First-principles data

When the Al-P complex formed by replacing two Ru atoms with one Al and one P in Ru (elemental ruthenium) (P6₃/mmc) (96-site supercell, pair separation 2.95 Å, lattice-site separation 2.71 Å, 3 common host neighbors) is calculated with DFT-r2SCAN, the shortest P-Ru distance is 2.54 Å and the displacement of P off the lattice site is 0.20 Å.